| Compound | Space group | Case | Theory | Remark | Surface energy γ [J m-2] |
|---|---|---|---|---|---|
| Rh₃Ni(110) slab | No. 47 | 8.6 Å thick film | HSEsol | doubtful: it includes the strain energy of another functional's geometry | 2.42 |